With DFT (LDA), we obtain for Nb3WAl2C2 (P3m1) a density of states within about 0.2 eV of the Fermi level of 0.376 states/eV per atom.
With SOGGA, we obtain for SrAg2Hg6 (Immm) a density of states within about 0.2 eV of the Fermi level of 0.345 states/eV per atom.